Simulation summary

- BBr2I···AlBrI2 product complex formed by gas-phase ligand exchange between BBr3 and AlI3, multiplicity = 1: ωB97X-D3(BJ) Al-Br internuclear distance for the bond formed in going from reactants to products 2.25 angstrom, Mayer bond order of the Al–Br bond formed in the reaction 1.18
- the product complex of the gas-phase ligand exchange BBr3 + Al(C2H5)3 → BBr2CH2CH3 + Al(C2H5)2Br, singlet: ωB97X-D3(BJ) Al-Br internuclear distance for the bond formed in going from reactants to products 2.45 angstrom, Mayer bond order of the Al–Br bond formed in the reaction 0.61